{"formula": "reaction Hdmpd* → dmpd* + H* on Ru(0001)", "case": "Hdmpd: 2,4-dimethyl-1,3-pentadiene, dmpd: 2,4-dimethylpentadienyl", "xc": "optB88-vdW//rev-vdW-DF2", "remark": "not checked against measurements", "reaction energy (each species adsorbed separately) [eV]": -0.40}